Calculated properties

With DFT (PBE), we obtain for AgSbSeTe (space group P3m1, no. 156) (+1% isotropic strain within the (0001) plane) a lowest zone-center optical phonon frequency (negative if imaginary) of 37.83 1/cm.
Calculations on AlGaN₂ (space group P3m1, no. 156) with DFT (r2SCAN) yield a lowest zone-center optical phonon frequency (negative if imaginary) of 190.6 1/cm.
Calculations on NbAl₂SbO₈ (space group Cm, no. 8) with DFT (r2SCAN) yield a lowest zone-center optical phonon frequency (negative if imaginary) of 120.7 1/cm, a ⟨ε∞⟩ of 3.663 and a n∞ (orientational average) of 1.914.
Calculations on CaZn2BiSb (space group Pmmm) with PET-OMAD-S (machine-learned potential) yield a lowest zone-center optical phonon frequency (negative if imaginary) of -75.51 1/cm.
Calculations on NiAs-type CuSn (space group P6₃/mmc, no. 194) (uniaxially strained by +0.5% along [0001]) with PET-MAD-S 1.6 (machine-learned potential) yield a lowest zone-center optical phonon frequency (negative if imaginary) of 100.2 1/cm.
Calculations on Zn₂SSe (space group P4̄m2, no. 115) with DFT (PBE) yield a lowest zone-center optical phonon frequency (negative if imaginary) of 69.58 1/cm.
Calculations on VTa₃O₁₀ (space group Pm, no. 6) with PET-OMat-S (machine-learned potential) yield a lowest zone-center optical phonon frequency (negative if imaginary) of -526.2 1/cm.
Calculations on IrSi (space group P2₁3, no. 198) (uniaxially strained by +1% along [001]) with DFT-LDA yield a lowest zone-center optical phonon frequency (negative if imaginary) of 115.0 1/cm.
Calculations on ScCl3 (space group R-3) (+4.5% biaxial strain in the (0001) plane) with PET-OMat-S+D3(BJ) (machine-learned potential) yield a lowest zone-center optical phonon frequency (negative if imaginary) of 71.75 1/cm.
Calculations on PbCu₂GeSe₄ (space group I4̄, no. 82) with PET-OMAD-S (machine-learned potential) yield a lowest zone-center optical phonon frequency (negative if imaginary) of 21.46 1/cm.
Calculations on Fe3IrPt3Ni (space group P2/m) with MACE-MPA-0 (machine-learned potential) yield a lowest zone-center optical phonon frequency (negative if imaginary) of 45.89 1/cm.
With PET-OMAD-S (machine-learned potential), we obtain for HfTi2ZrSi4 (space group Pmmm) a lowest zone-center optical phonon frequency (negative if imaginary) of -26.37 1/cm.
With DFT (PBEsol), we obtain for NbAs (space group I4₁md, no. 109) (+3.6% [001] uniaxial strain, lateral dimensions fixed) (remark: doubtful: the k-mesh, or the interpolation on it, may be too coarse) a lowest zone-center optical phonon frequency (negative if imaginary) of 142.1 1/cm.
With optB88-vdW, we obtain for TiLa₂Ca (space group P3̄m1, no. 164) a lowest zone-center optical phonon frequency (negative if imaginary) of -30.26 1/cm.
With SevenNet-0 (machine-learned potential), we obtain for TiCrHfN₃ (space group Imm2, no. 44) a lowest zone-center optical phonon frequency (negative if imaginary) of 118.0 1/cm.
Calculations on half-Heusler CoTiAs (shear strain of +3% between the [001] and [110] directions) with DFT (PBEsol) yield a lowest zone-center optical phonon frequency (negative if imaginary) of 252.2 1/cm.
Calculations on CsCu3O2 (space group P-3m1) with SevenNet-l3i5 (machine-learned potential) yield a lowest zone-center optical phonon frequency (negative if imaginary) of 34.26 1/cm.
With DFT (PBEsol), we obtain for BaTe₂ (space group I4/mcm, no. 140) (+1% isotropic strain within the (001) plane) a lowest zone-center optical phonon frequency (negative if imaginary) of -29.45 1/cm.
Calculations on NbTaP₂ (space group Imm2, no. 44) (+2% isotropic strain within the (001) plane) with PET-OMAD-S (machine-learned potential) yield a lowest zone-center optical phonon frequency (negative if imaginary) of 148.1 1/cm.
With DFT (PBE), we obtain for AlGaO₃ (space group R3c, no. 161) a lowest zone-center optical phonon frequency (negative if imaginary) of 179.1 1/cm.
Calculations on Sb₂SSeTe (space group R3m, no. 160) with PBE+D3(BJ) yield a lowest zone-center optical phonon frequency (negative if imaginary) of 48.76 1/cm.
Calculations on cubic perovskite ZrPbO₃ (P = 8 GPa) with PET-OMat-S (machine-learned potential) yield a lowest zone-center optical phonon frequency (negative if imaginary) of -133.7 1/cm.
Calculations on Ni₃Zr₃Sb₄ (space group I4̄3d, no. 220) (P = 2.5 GPa) with DFT (PBEsol) yield a lowest zone-center optical phonon frequency (negative if imaginary) of 92.53 1/cm.
Calculations on anatase (TiO₂) with GFN1-xTB (tight binding) yield a lowest zone-center optical phonon frequency (negative if imaginary) of -77.82 1/cm.